Q: What does r2SCAN+D3(BJ) give for Al2InGaSe2S2 (Cm, monoclinic) (remark: doubtful)?
A: The electron band mass is 0.56 m0.

Task: estimate the r²SCAN result for a Sn atom occupying an In lattice site (Sn_In) (site 1 of 2) in In2Al4P5As (P3m1, trigonal) (12.5% Sn) (remark: doubtful: the moment doesn't fit the electron count, so bands are partly filled on this k-mesh).
Answer: total spin moment m_s of the cell 0.556 Bohr magnetons and largest on-site spin moment 0.076 Bohr magnetons